{"formula": "Pca2₁ ZrO₂ with 12.5% Sc on cation sites, compensated by vacancies on 3.12% of O sites", "case": "coherently strained (001) film, +2% biaxial, disorder represented by one Zr₂₈Sc₄O₆₂ quasirandom cell, single ferroelectric domain, 1-axis long, 3-axis parallel to the fluorite-referenced polarization", "xc": "PBEsol", "remark": "not checked against measurements", "stiffness coefficient C11 [GPa]": 235, "stiffness coefficient C22 [GPa]": 325, "stiffness coefficient C33 [GPa]": 340, "stiffness coefficient C23 [GPa]": 103, "stiffness coefficient C13 [GPa]": 75, "stiffness coefficient C12 [GPa]": 66}
{"formula": "Na/Sc co-substituted wurtzite ZnO with cation-site fractions of 8.33% Na and 8.33% Sc", "case": "zero pressure, one Zn₄₀Na₄Sc₄O₄₈ SQS, single-domain state", "xc": "r2SCAN", "remark": "not checked against measurements", "stiffness coefficient C11 [GPa]": 188, "stiffness coefficient C12 [GPa]": 118, "stiffness coefficient C13 [GPa]": 101, "stiffness coefficient C33 [GPa]": 165, "stiffness coefficient C44 [GPa]": 37}
{"formula": "polar orthorhombic (Pca21) Hf0.25Zr0.75O2 with Al on 6.25% of the cation sites and compensating vacancies on 1.56% of the O sites", "case": "stress-free, one quasi-random Zr23Hf7Al2O63 cell, single domain, axis 1 the long one and 3 along the polarization as counted from fluorite", "xc": "r2SCAN", "remark": "not checked against measurements", "stiffness coefficient C11 [GPa]": 303, "stiffness coefficient C22 [GPa]": 385, "stiffness coefficient C33 [GPa]": 395, "stiffness coefficient C23 [GPa]": 132, "stiffness coefficient C13 [GPa]": 92, "stiffness coefficient C12 [GPa]": 120}
{"formula": "Pca2₁ HfO₂ with 12.5% Y on cation sites, compensated by vacancies on 3.12% of O sites", "case": "coherently strained (001) film, +2% biaxial, disorder represented by one Hf₂₈Y₄O₆₂ quasirandom cell, single ferroelectric domain, 1-axis long, 3-axis parallel to the fluorite-referenced polarization", "xc": "r²SCAN+rVV10", "remark": "not checked against measurements", "stiffness coefficient C11 [GPa]": 235, "stiffness coefficient C22 [GPa]": 340, "stiffness coefficient C33 [GPa]": 346, "stiffness coefficient C23 [GPa]": 104, "stiffness coefficient C13 [GPa]": 73, "stiffness coefficient C12 [GPa]": 68}